BeCu2GeSe4 in I-42m was studied in PET-OMAD-S (machine-learned potential), where its elastic stiffness coefficient c44 equals 47.31 GPa, its VRH Poisson's ratio equals 0.294, its longitudinal sound velocity vl (polycrystalline) equals 4.593 km s⁻¹, its polycrystalline transverse sound velocity equals 2.480 km s⁻¹ and its Debye temperature (elastic) equals 303.9 K.
Co7PtNi2 in P3m1 was studied in MACE-MPA-0 (machine-learned potential), where its elastic stiffness coefficient c44 equals 74.10 GPa, its VRH Poisson's ratio equals 0.298, its longitudinal sound velocity vl (polycrystalline) equals 5.603 km s⁻¹, its polycrystalline transverse sound velocity equals 3.003 km s⁻¹ and its Debye temperature (elastic) equals 440.9 K.
Within PET-OMAD-S (machine-learned potential), NiCa4O6 in No. 167 is found to have an elastic stiffness coefficient c44 of 67.62 GPa, a VRH Poisson's ratio of 0.258, a longitudinal sound velocity vl (polycrystalline) of 7.200 km s⁻¹, a polycrystalline transverse sound velocity of 4.113 km s⁻¹ and a Debye temperature (elastic) of 597.4 K.
W5Mn3 in I4/mmm was studied in r²SCAN (remark: doubtful), where its elastic stiffness coefficient c44 equals 95.09 GPa, its VRH Poisson's ratio equals 0.335, its longitudinal sound velocity vl (polycrystalline) equals 4.657 km s⁻¹, its polycrystalline transverse sound velocity equals 2.319 km s⁻¹ and its Debye temperature (elastic) equals 317.3 K.
Within PET-OMat-S (machine-learned potential), MnYC in No. 131 (remark: not the ground state) is found to have an elastic stiffness coefficient c44 of 48.75 GPa, a VRH Poisson's ratio of 0.280, a longitudinal sound velocity vl (polycrystalline) of 5.668 km s⁻¹, a polycrystalline transverse sound velocity of 3.133 km s⁻¹ and a Debye temperature (elastic) of 411.0 K.
PbPd5As in No. 123 was studied in PET-MAD-S 1.6 (machine-learned potential), where its elastic stiffness coefficient c44 equals 44.77 GPa, its VRH Poisson's ratio equals 0.348, its longitudinal sound velocity vl (polycrystalline) equals 4.001 km s⁻¹, its polycrystalline transverse sound velocity equals 1.930 km s⁻¹ and its Debye temperature (elastic) equals 252.4 K.
NiFe3Cu4 in No. 115 was studied in SevenNet-l3i5 (machine-learned potential), where its elastic stiffness coefficient c44 equals 90.76 GPa, its VRH Poisson's ratio equals 0.353, its longitudinal sound velocity vl (polycrystalline) equals 4.990 km s⁻¹, its polycrystalline transverse sound velocity equals 2.378 km s⁻¹ and its Debye temperature (elastic) equals 351.8 K.
Zn4Au4Ge in No. 139 was studied in MACE-MPA-0 (machine-learned potential), where its elastic stiffness coefficient c44 equals 2.18 GPa and its VRH Poisson's ratio equals 0.481.